First-principles data

Task: estimate the r2SCAN+rVV10 result for the cubic BaF2(110)/orthorhombic SrTa2O6(001) interface.
Answer: work of interfacial separation 0.855 J m⁻², shortest film–substrate distance 2.15 Å and interface dipole Δ -1.66 eV

Task: estimate the r2SCAN+rVV10 result for the cubic TiN(100)/TiSi2(021) [Cmcm] interface.
Answer: work of interfacial separation 1.50 J m⁻², shortest film–substrate distance 1.87 Å and work function difference (film minus the substrate) -2.01 eV